Calculated properties

crystal & space group & system & method & remark & defect formation enthalpy ΔH$_{f}$ [eV] \\
\hline
Al$_{4}$C$_{5}$HfZr & R3m & neutral C vacancy defect (site 5 of 5), 33-atom cell, from the pure elements & PET-OMat-S (machine-learned potential) & - & 0.64 \\
Al$_{3}$GaIn$_{2}$N$_{6}$ & P3m1 & neutral H interstitial, 36-atom cell, from the pure elements & LDA & doubtful: it includes the strain energy of another functional's geometry & 1.20 \\
CN$_{3}$Zr$_{4}$ & Pmmm & neutral C vacancy defect, 32-atom cell, from the pure elements & r2SCAN & - & 2.10 \\
Re & P6$_{3}$/mmc & neutral vacancy (site 1 of 2), 36-atom cell, from the pure elements & EAM (force field) & - & 3.51 \\
As$_{2}$W & C2/m & neutral W vacancy defect, 36-atom cell, As-rich & AM05 & doubtful: it includes the strain energy of another functional's geometry & 0.74 \\
GeN$_{4}$Si$_{2}$ & P1 & neutral Si vacancy defect (site 8 of 8), 28-atom cell, from the pure elements & PBEsol & - & 11.95 \\
Sb$_{6}$SeTe$_{8}$ & P1 & neutral Sb vacancy defect (site 1 of 6), 30-atom cell, from the pure elements & PBE+D3(BJ) & doubtful & 1.44 \\
BiSbSeTe$_{2}$ & - & neutral Sb vacancy defect in a sheet, 20-atom cell, from the pure elements & PET-OMat-S (machine-learned potential) & doubtful: the cell, or its vacuum, may be too small for this result & 1.46 \\
ordered W$_{0.5}$Mo$_{0.5}$Ge$_{0.75}$Si$_{1.25}$ & Pm & neutral Ge-on-Mo antisite (next to 3 Ge and 7 Si), 24-atom cell, from the pure elements & r2SCAN & - & 5.87 \\
Al$_{2}$H$_{2}$O$_{3}$S & - & neutral Al vacancy defect (4-fold site) in a sheet, 32-atom cell, from the pure elements & vdW-DF-C09 & doubtful: it includes the strain energy of another functional's geometry & 6.66 \\
ordered Si$_{0.5}$Ge$_{0.5}$ & P-3m1 & neutral Ge-on-Si antisite, 36-atom cell, Si-rich & PBE & doubtful & -0.09 \\
ordered In$_{0.5}$Ga$_{0.5}$As & P3m1 & neutral As vacancy defect (next to 4 In), 32-atom cell, from the pure elements & LDA & doubtful: it includes the strain energy of another functional's geometry & 2.44 \\
cubic BP & - & neutral P vacancy defect, 54-atom cell, P-rich & PBE+D3(BJ) & doubtful: it includes the strain energy of another functional's geometry & 5.86 \\
SnC & P63mc & neutral C vacancy (site 1 of 2), 32-atom cell, Sn-rich & PET-OMat-S (machine-learned potential) & - & 1.81 \\
Sb2Se2Te & R3m & neutral Sb-on-Te antisite, under +2% of biaxial strain in the (0001) plane, 35-atom cell, from the pure elements & PBE+D3(BJ) & - & 0.69 \\
ordered Sc$_{0.4}$In$_{0.4}$Ga$_{0.2}$N & R3m & neutral native N interstitial, 30-atom cell, from the pure elements & PBEsol & - & 2.83 \\
ordered Mg$_{0.5}$Zn$_{0.5}$O & Ima2 & neutral O vacancy defect (next to 2 Mg and 2 Zn), 32-atom cell, from the pure elements & PBEsol & - & 4.81 \\
alpha-quartz O$_{2}$Si & - & neutral native O interstitial, 27-atom cell, O-rich & r2SCAN & doubtful: it includes the strain energy of another functional's geometry & 2.19 \\
ordered Hf$_{0.75}$Zr$_{0.25}$Se$_{2}$ & P-3m1 & neutral Se vacancy defect (site 2 of 4), 36-atom cell, from the pure elements & PET-OMat-S+D3(BJ) (machine-learned potential) & - & 3.41 \\
ordered Ge$_{0.1}$Si$_{0.9}$ & Cm & neutral Si vacancy defect (site 5 of 9), 30-atom cell, Si-rich & LDA & doubtful: it includes the strain energy of another functional's geometry & 3.58 \\
SnSi5N8 & Pm & neutral N vacancy (site 4 of 8), 28-atom cell, from the pure elements & MACE-MPA-0 (machine-learned potential) & - & 2.49 \\
beta-AlCo & - & neutral Co-on-Al antisite, 32-atom cell, Al-rich & PBEsol & - & 3.30 \\
WZ AlAs & - & neutral Cu interstitial, 36-atom cell, Al-rich & PBEsol & - & 1.76 \\
MnPtGa & P63/mmc & neutral Mn-on-Ga antisite, 36-atom cell, from the pure elements & PET-OMat-S (machine-learned potential) & - & 1.09 \\
K2TaNbO6 & P4/mmm & neutral O vacancy (next to 2 Nb), 40-atom cell, from the pure elements & PBE & doubtful & 4.81 \\
MgO & - & neutral O vacancy defect, 54-atom cell, Mg-rich & r2SCAN+rVV10 & - & 1.47 \\
ordered Sn$_{0.25}$Si$_{0.75}$O$_{2}$ & Cmmm & neutral Si vacancy defect (site 2 of 2), 24-atom cell, from the pure elements & PBE+D3 & doubtful: it includes the strain energy of another functional's geometry & 13.23 \\
Li$_{3}$Mg$_{2}$ & P-1 & neutral Li-on-Mg antisite, 35-atom cell, Li-rich & PBE & - & -0.08 \\
ordered AlP$_{0.4}$As$_{0.6}$ & Imm2 & neutral As vacancy defect (site 2 of 2), 30-atom cell, from the pure elements & PBEsol & - & 3.93 \\
ordered Sn$_{0.5}$Si$_{0.5}$C & P6$_{3}$mc & neutral Si vacancy defect, 32-atom cell, from the pure elements & PET-OMat-S (machine-learned potential) & doubtful: the cell, or its vacuum, may be too small for this result & 5.69 \\
spinel CdGa2O4 & Fd-3m & neutral Ga vacancy, 28-atom cell, from the pure elements & PBEsol & - & 9.05 \\
ZnAl2O4 spinel & Fd-3m & neutral H interstitial, 28-atom cell, from the pure elements & PBE & - & 2.93 \\